Ti3Si4C7 (R3m) (at 1.5 GPa) was studied in DFT-HSE06, where its calculated band gap equals 1.51 eV.